DFT results

Mg2Zn3Se5 (R3m)
functional: r2SCAN
cell parameter a: 4.076 Å
c-axis lattice parameter: 50.27 Å
mass per unit volume: 4.405 g/cm3
mean nearest-neighbor separation: 2.481 Å

thallium trichlorostannate (TlSnCl3) (R-3)
functional: r2SCAN+rVV10
directional harmonic mean hole mass ⟨1/mh*⟩⁻¹: 1.953 m₀
C11: 22.02 GPa
C12: 17.97 GPa
C13: 6.46 GPa
C33: 16.48 GPa

NiRh2Zn3 (P4/mmm)
functional: PBEsol
volume: 12.6 A^3/atom

Nb2Co2NiAl (P2/m)
functional: SevenNet-l3i5 (machine-learned potential)
largest normal-mode wavenumber at the simulation cell's Brillouin-zone center: 382.8 cm^-1